First-principles data

r²SCAN gives monoclinic Cs2RbK3F6 (space group C2/m, No. 12) a hole mass (along b) of 8.0 m_e and a hole mass (along c) of 10 m_e.